Q: What does PBE+D3 give for LiCuAgTeS3I [No. 1] (remark: doubtful: it includes the strain energy of another functional's geometry)?
A: The energy of mixing from Li2CuTeS3I and CuAg2TeS3I in the Cm structure is 0.423 meV/atom.